crystal; space group; functional; remark; magnetic moment [μB/atom]
TiSb3C8N8H20F24; #1; r2SCAN+rVV10; the magnetic order is undecided; 0.0
Cu24P7NSe16S16; #8; HSEsol; -; 0.0
CaLaMgTaO6; #7; r2SCAN+rVV10; -; 0.0
rhombohedral MoS2; -; HSE06+D3; -; 0.0
Mg2Ti3O8; #186; DFT-HSE06; -; 0.0
HgMoO4; #15; DFT-HSE06; -; 0.0
ScFePd6; #123; DFT-r2SCAN; -; 0.6
1T-Li2MnO2; -; DFT-r2SCAN; -; 0.0
Mg16FeCo15Ge16; #121; DFT-r2SCAN; -; 0.0
CoAl6Sn2; #189; DFT-r2SCAN; -; 0.0
Cu2Mn3O8; #12; r2SCAN+U; -; 0.0
La2AgSi3; #69; DFT-r2SCAN; -; 0.0
ordered InAs0.875P0.125; #216; HSE06+D3; -; 0.0
Lu2SI2; #166; DFT-r2SCAN; -; 0.0
ZnMoO4; P2/c; DFT-HSE06; -; 0.0
MoSi15(CN2)8N16; #1; DFT-r2SCAN; the magnetic order is undecided; 0.0
LiCuIn2Te4; #82; DFT-HSE06; -; 0.0
YNi2Ge2; #139; DFT-r2SCAN; -; 0.0
Ca4Cu3Zn2P5; #194; r2SCAN+rVV10; -; 0.0
Ca3Pt2Bi3; Cmcm; r2SCAN+rVV10; -; 0.0
Sb3AsS6; #26; DFT-r2SCAN; -; 0.0
LiNi2Cu3; #166; r2SCAN+rVV10; the magnetic order is undecided; 0.0
ZrTiMn4; C2/m; DFT-r2SCAN; -; 0.0
RbIrAs; #129; optB86b-vdW; -; 0.0
CoSn2; #140; DFT-PBEsol; -; 0.0
In31VN32; #221; DFT-r2SCAN; the magnetic order is undecided; 0.0
Ca5Zr3F22; #18; DFT-r2SCAN; -; 0.0
ReSbO6; #123; DFT-r2SCAN; -; 0.0
LaRh2Zn4; #136; DFT-r2SCAN; -; 0.0
ZnGaPS; #160; r2SCAN+rVV10; -; 0.0
Zn7Si9Sb16; #81; DFT-r2SCAN; -; 0.0
ScInSe3; #36; r2SCAN+rVV10; -; 0.0